Simulation summary

trigonal CaZrF6 (P-31c) / r²SCAN+rVV10 / enthalpy of formation: -4.12 eV per atom